{"formula": "ordered CdSe0.5Te0.5", "sg": "P3m1", "xc": "SCAN", "remark": "doubtful: it includes the strain energy of another functional's geometry", "formation energy per atom [eV/atom]": -0.6}